Computed values

disodium trititanate [#11]
functional: r2SCAN
calculated band gap: 3.57 eV
measured: optical gap = 3.7 eV (pristine, undoped, UV-vis diffuse reflectance)

CaNa5Br7 [#63]
functional: r²SCAN+rVV10
calculated band gap: 4.77 eV

TeSe5 [#5]
functional: r²SCAN+rVV10
calculated band gap: 0.91 eV

AuLa3O6 [#10]
functional: r2SCAN
calculated band gap: 2.19 eV

CsSbP2O8 [#147]
functional: r2SCAN
calculated band gap: 4.10 eV

Bi2MgSrNa2 [#26]
functional: r²SCAN+rVV10
calculated band gap: 0.49 eV

ordered Mg0.5Cd0.5Te [#38]
functional: r²SCAN+rVV10
calculated band gap: 1.87 eV

TlAgHfCl6 [P-31c]
functional: r²SCAN+rVV10
calculated band gap: 2.98 eV

Sr4Mn3O8Cl2 [I4/mmm]
functional: r²SCAN+U
calculated band gap: 0.62 eV

SmRbS2 [#166]
functional: r²SCAN+rVV10
remark: 4f levels left out
calculated band gap: 2.54 eV

BaBeSiO4 [Cm]
functional: r2SCAN
calculated band gap: 5.21 eV

ordered Mg0.125Cd0.875O [#156]
functional: r2SCAN
calculated band gap: 0.51 eV

U(P2S6)2 [I41/a]
functional: r²SCAN+rVV10
calculated band gap: 0.83 eV

K3Mn2F7 [I4/mmm]
functional: r²SCAN+U
calculated band gap: 3.94 eV

InAgTeS [#24]
functional: r²SCAN+rVV10
calculated band gap: 0.72 eV

Y13Lu3O24 [#5]
functional: r2SCAN
calculated band gap: 4.51 eV

SnAu2BaSeS3 [#1]
functional: r²SCAN+rVV10
calculated band gap: 0.97 eV

Hg2ZnS3 [P3m1]
functional: r2SCAN
calculated band gap: 0.38 eV

SbNS [#14]
functional: r²SCAN+rVV10
calculated band gap: 1.49 eV

ZnBiO3 [#146]
functional: r2SCAN
calculated band gap: 0.82 eV

AgInSe2 [R3m]
functional: r²SCAN+rVV10
calculated band gap: 0.00 eV
measured: AgInSe2 (I-42d): band gap = 1.2 eV

ZnMn(CO3)2 [R-3]
functional: r²SCAN+U
calculated band gap: 3.97 eV

CuSbAs2 [#122]
functional: r²SCAN+rVV10
calculated band gap: 0.00 eV

Ba2ScGaO5 [Imma]
functional: r2SCAN
calculated band gap: 3.40 eV